Simulation summary

Bi4Cu2Mg2Ba3 (P-3m1) (+2% equibiaxial strain in (0001)) was studied in vdW-DF2, where its volume equals 36.5 A^3/atom.

Within PET-OMat-S (machine-learned potential), AuAsSe (P21/m) is found to have a volume of 21.1 A^3/atom.

Within r²SCAN, ZnAu2PdY4 (R-3m) ([11-20] axis strained uniaxially by +1%) is found to have a volume of 22.6 A^3/atom.

ZnLaGe2 (P21/m) was studied in SevenNet-0 (machine-learned potential), where its volume equals 21.7 A^3/atom.